Compound; Case; Method; Remark; Activation energy of the defect's diffusivity at charge +2, 100 to 400 °C [eV]
low-density amorphous InGaZnO₄ (5.24 g/cm³) with an O vacancy; mean value over samples; r2SCAN + transition-state theory; "a learned potential made the glass; not checked against measurements"; 1.56